| crystal | theory | remark | Em of the Cu vacancy along [1̄11] [eV] | Em of the Cu vacancy along [14̄5] [eV] | Cu self-interstitial migration energy along [1̄11] [eV] | Cu self-interstitial migration energy along [14̄5] [eV] |
|---|---|---|---|---|---|---|
| Cu self-diffusion along the Σ7 (321)[-111] symmetric tilt grain boundary in fcc Cu | r²SCAN | this method missed its lab check | 0.56 | 0.56 | 0.77 | 0.85 |